Calculated properties

## NbVSe5 (P4/nmm)
HSE06 results
calculated E_gap: 0.0 eV